DFT results

Crystal	Space group	Method	Result
As3 Ca2 Ga1 Rh4	P-4m2	r²SCAN	Drude plasma frequency 3.56 eV; RMS Fermi velocity 4.29 ×10⁵ m/s; product of electrical resistivity ρ and carrier mean free path λ 18.4 ×10⁻¹⁶ Ω m²; lowest plasma frequency ω_p 2.73 eV; maximum Drude plasma frequency 3.90 eV; figure of merit ρλ along the optimal transport axis 15.1 ×10⁻¹⁶ Ω m²
Mn2 Nb1 V1	P4/mmm	r²SCAN	Drude plasma frequency 5.45 eV; RMS Fermi velocity 4.69 ×10⁵ m/s; product of electrical resistivity ρ and carrier mean free path λ 8.41 ×10⁻¹⁶ Ω m²; lowest plasma frequency ω_p 5.26 eV; maximum Drude plasma frequency 5.53 eV; figure of merit ρλ along the optimal transport axis 8.05 ×10⁻¹⁶ Ω m²
Bi2 Mg1 O5	Cmcm	r²SCAN	Drude plasma frequency 2.95 eV; RMS Fermi velocity 4.30 ×10⁵ m/s; product of electrical resistivity ρ and carrier mean free path λ 25.6 ×10⁻¹⁶ Ω m²; lowest plasma frequency ω_p 0.79 eV; maximum Drude plasma frequency 4.48 eV; figure of merit ρλ along the optimal transport axis 12.1 ×10⁻¹⁶ Ω m²
Cd2 In1 Li2 Pd2 Sn1	P-4m2	r²SCAN	Drude plasma frequency 6.75 eV; RMS Fermi velocity 10.8 ×10⁵ m/s; product of electrical resistivity ρ and carrier mean free path λ 11.8 ×10⁻¹⁶ Ω m²; lowest plasma frequency ω_p 6.28 eV; maximum Drude plasma frequency 6.97 eV; figure of merit ρλ along the optimal transport axis 11.1 ×10⁻¹⁶ Ω m²
Co1 La2 N1 Zn1	P4/mmm	r²SCAN	Drude plasma frequency 3.98 eV; RMS Fermi velocity 5.05 ×10⁵ m/s; product of electrical resistivity ρ and carrier mean free path λ 16.7 ×10⁻¹⁶ Ω m²; lowest plasma frequency ω_p 3.78 eV; maximum Drude plasma frequency 4.37 eV; figure of merit ρλ along the optimal transport axis 13.0 ×10⁻¹⁶ Ω m²
P1 Pd1 Rh1	P4/nmm	r²SCAN	Drude plasma frequency 2.97 eV; RMS Fermi velocity 5.25 ×10⁵ m/s; product of electrical resistivity ρ and carrier mean free path λ 32.1 ×10⁻¹⁶ Ω m²; lowest plasma frequency ω_p 2.96 eV; maximum Drude plasma frequency 2.97 eV; figure of merit ρλ along the optimal transport axis 29.9 ×10⁻¹⁶ Ω m²
B6 La1 Mn2	Immm	r²SCAN	Drude plasma frequency 2.69 eV; RMS Fermi velocity 3.37 ×10⁵ m/s; product of electrical resistivity ρ and carrier mean free path λ 24.4 ×10⁻¹⁶ Ω m²; lowest plasma frequency ω_p 2.33 eV; maximum Drude plasma frequency 2.95 eV; figure of merit ρλ along the optimal transport axis 21.0 ×10⁻¹⁶ Ω m²
Ca1 Se8 Y6	Fm-3m	r²SCAN+rVV10	Drude plasma frequency 4.36 eV; RMS Fermi velocity 8.54 ×10⁵ m/s; product of electrical resistivity ρ and carrier mean free path λ 23.0 ×10⁻¹⁶ Ω m²
Cu3 P2 Y1	C2/m	r²SCAN	Drude plasma frequency 2.43 eV; RMS Fermi velocity 5.44 ×10⁵ m/s; product of electrical resistivity ρ and carrier mean free path λ 47.0 ×10⁻¹⁶ Ω m²; lowest plasma frequency ω_p 2.24 eV; maximum Drude plasma frequency 2.58 eV; figure of merit ρλ along the optimal transport axis 42.9 ×10⁻¹⁶ Ω m²
Ga10 La2 Mn1	I4/mmm	r²SCAN	Drude plasma frequency 3.39 eV; RMS Fermi velocity 5.56 ×10⁵ m/s; product of electrical resistivity ρ and carrier mean free path λ 27.1 ×10⁻¹⁶ Ω m²; lowest plasma frequency ω_p 2.50 eV; maximum Drude plasma frequency 3.75 eV; figure of merit ρλ along the optimal transport axis 23.2 ×10⁻¹⁶ Ω m²
Co1 Rh1 Sc2	P4/mmm	r²SCAN	Drude plasma frequency 3.42 eV; RMS Fermi velocity 5.16 ×10⁵ m/s; product of electrical resistivity ρ and carrier mean free path λ 24.2 ×10⁻¹⁶ Ω m²; lowest plasma frequency ω_p 3.31 eV; maximum Drude plasma frequency 3.47 eV; figure of merit ρλ along the optimal transport axis 23.7 ×10⁻¹⁶ Ω m²
Fe4 Ta5 V1	P4/mmm	r²SCAN	Drude plasma frequency 3.81 eV; RMS Fermi velocity 3.47 ×10⁵ m/s; product of electrical resistivity ρ and carrier mean free path λ 13.1 ×10⁻¹⁶ Ω m²; lowest plasma frequency ω_p 2.68 eV; maximum Drude plasma frequency 4.26 eV; figure of merit ρλ along the optimal transport axis 10.6 ×10⁻¹⁶ Ω m²